Simulation summary

formula  case  method  remark  ⁷¹Ga quadrupole coupling constant (C_Q) [MHz]
non-crystalline In–Ga–Zn oxide with [In]:[Ga]:[Zn] = 2:3:1  Ga atom (bonded to 4 O; to 5 O without the defect; 2.57 Å from the defect) at interstitial H (charge +1; as a hydroxyl; nearest metals Ga at 2.6 Å, Zn at 2.6 Å, In at 2.7 Å, In at 2.7 Å and In at 2.7 Å)  HSE06 on r²SCAN geometries  such values missed their lab check; a learned potential made the glass; the structure isn't a minimum in HSE06; includes a lasting rearrangement of the glass  33.2
amorphous GaZnO_x (Ga/Zn = 1/1)  Ga atom (bonded to 4 O; 3.26 Å from the defect) at an O vacancy (charge +2; the missing O was bonded to 2 Ga and 1 Zn; nearest metals Zn at 1.6 Å, Ga at 2.2 Å, Ga at 2.6 Å, Zn at 3.2 Å and Ga at 3.3 Å)  HSE06 on r²SCAN geometries  such values missed their lab check; a learned potential made the glass; includes a lasting rearrangement of the glass  23.4